- Ba3Sr3Bi2N2 (#194): r2SCAN+rVV10 B0 39 GPa
- Hf3CuO (Cmcm): r²SCAN B0 170 GPa
- TbMn4Al8 (I4/mmm): r²SCAN B0 96 GPa
- PbGeTe2 (#6): r2SCAN+rVV10 B0 35 GPa
- NaI3O8 (#81): r²SCAN B0 19 GPa
- Mg2NbN2 (P-3m1): r2SCAN+rVV10 B0 134 GPa
- spinel ZnIn2O4 (Fd-3m): r2SCAN+rVV10 B0 161 GPa
- tetradymite (Bi2Te2S) (#166): r2SCAN+rVV10 B0 30 GPa